Simulation summary

compound; space group; functional; remark; result
Pd8In2Bi; C2/m, monoclinic; r2SCAN meta-GGA; -; "Bi 6s electron count per atom (filled states) 1.7; occupied Bi 6s band center relative to the Fermi level -11.43 eV; Bi 6p electron count per atom (filled states) 3.0; occupied Bi 6p band center relative to the Fermi level -4.25 eV"
Sc6SbO12; R-3, rhombohedral; r2SCAN meta-GGA; -; "intraband plasma frequency 0.87 eV; root mean square (RMS) electron velocity on the Fermi surface 0.88 ×10⁵ m/s; ρ·λ 62.5 ×10⁻¹⁶ Ω m²; plasma frequency along the direction where it is lowest 0.61 eV; maximum plasma frequency 0.98 eV; ρλ product along the best axis 49.9 ×10⁻¹⁶ Ω m²"
Pa2O5H2; Cmmm, orthorhombic; r2SCAN meta-GGA; -; conduction-band effective mass 3.80 m_e
In(IO3)2(OH)·H2O; P-1, triclinic; r2SCAN+rVV10; -; conduction-band effective mass 1.20 m_e
Rb2Zn5Sb4; Cmcm, orthorhombic; r2SCAN+rVV10; -; "interband threshold energy Eib 0.83 eV; αs (opaque sample) 56 %; VLT (10 nm film) 27 %; spectral extent of optical hyperbolicity 0.00 eV; mean interband ε″ (800–2500 nm) 4.2"
BaSrSnGe; Amm2, orthorhombic; r2SCAN meta-GGA; -; N(EF) including spin-orbit coupling 0.29 per eV per atom
SrPF; Cmcm, orthorhombic; r2SCAN meta-GGA; -; "shear modulus G 34.5 GPa; modulus of elasticity 86.9 GPa; Poisson ratio 0.26; mass density 3.97 g/cc; bulk modulus 60.1 GPa; universal anisotropic index 0.20"
Mn(SO4)2; C2/m; r2SCAN+U+rVV10; -; "mean net atomic charge of Mn from Bader analysis 2.04 e; mean net atomic charge of S from Bader analysis 4.00 e; mean net atomic charge of O from Bader analysis -1.26 e"
PbCdZnF6; P-31c; r2SCAN meta-GGA; -; "shortest Zn–F distance 2.03 Å; shortest Cd–F distance 2.23 Å; shortest Pb–F distance 2.47 Å"
TmPdZn; P-62m, hexagonal; r2SCAN meta-GGA; -; "11 component of the elastic stiffness tensor in Voigt notation 142 GPa; 12 component of the elastic stiffness tensor in Voigt notation 82.0 GPa; 13 component of the elastic stiffness tensor in Voigt notation 91.2 GPa; 33 component of the elastic stiffness tensor in Voigt notation 115 GPa; 44 component of the elastic stiffness tensor in Voigt notation 31.2 GPa"
Bi4Sb2S9; C2/c, monoclinic; r2SCAN+rVV10; -; "11 component of the elastic stiffness tensor in Voigt notation 39.8 GPa; 12 component of the elastic stiffness tensor in Voigt notation 17.9 GPa; 13 component of the elastic stiffness tensor in Voigt notation 23.4 GPa; 22 component of the elastic stiffness tensor in Voigt notation 31.4 GPa; 23 component of the elastic stiffness tensor in Voigt notation 22.5 GPa; 33 component of the elastic stiffness tensor in Voigt notation 31.7 GPa"
CaLaAgZn; F-43m, cubic; r2SCAN meta-GGA; -; mean interband ε″ (800–2500 nm) 25
PdPt8In2; Immm, orthorhombic; r2SCAN meta-GGA; -; "modulus of the indium nuclear quadrupole coupling e²Qq/h 140 MHz; highest nuclear quadrupole resonance frequency of indium 23.4 MHz"
YTiO3F; C2/m, monoclinic; r2SCAN meta-GGA; -; "F 2p electron count per atom (filled states) 5.6; centre of gravity of the occupied F 2p states with respect to the top of the valence band -3.31 eV"
Ba2GaGeN; P21/m, monoclinic; HSE06 hybrid DFT; -; "calculated lowest direct bandgap 0.80 eV; calculated band gap including spin-orbit coupling 0.38 eV"
RbH2SeI; Pmma, orthorhombic; r2SCAN + SOC; -; r2SCAN-calculated gap including spin-orbit effects 3.94 eV
Ba4BiAsO; I4mm; r2SCAN+rVV10; -; "m* of holes parallel to the (001) plane 0.26 m_e; hole mass parallel to the c-axis 1.5 m_e"
KMg4As3; R-3m, rhombohedral; r2SCAN+rVV10; -; "electron density-of-states effective mass 0.47 m_e; conduction band effective density of states Nc at room temperature 8e+18 cm⁻³; energy difference between the first and second conduction bands 0.89 eV; effective mass of holes 0.85 m_e; mdh* 1.8 m_e; effective DOS Nv (T = 300 K) 5.9e+19 cm⁻³"
K3IBr2; P-3m1, trigonal; r2SCAN+rVV10; -; m* of holes parallel to the (001) plane 1.9 m_e
TaFe4Pt; F-43m, cubic; r2SCAN meta-GGA; -; average volume per atom 13 Å³/atom
NbV3Ga2; C2/m; r2SCAN meta-GGA; -; "NN V–V separation 2.52 Å; shortest V–Ga distance 2.57 Å; shortest Nb–V distance 2.63 Å"
LiSbF6; R-3, rhombohedral; r2SCAN meta-GGA; -; "shear modulus G 20.2 GPa; modulus of elasticity 44.4 GPa; Poisson ratio 0.10; mass density 3.96 g/cc; bulk modulus 16.1 GPa; universal anisotropic index 1.2"
Ti2PtAl; P4/mmm, tetragonal; r2SCAN meta-GGA; -; "shear modulus G 58.8 GPa; modulus of elasticity 157 GPa; Poisson ratio 0.34; mass density 8.46 g/cc; bulk modulus 159 GPa; universal anisotropic index 3.5"
ordered Ba0.5Sr0.5Pd; Amm2, orthorhombic; r2SCAN meta-GGA; metallic, and in good metals electrons carry most of the heat; "B/G ratio 2.15; longitudinal elastic wave velocity (vl) 3.11 km s⁻¹; transverse sound velocity 1.67 km s⁻¹; mean sound velocity vm 1.86 km s⁻¹; θD 181 K; minimum lattice thermal conductivity κ_min 0.38 W/mK"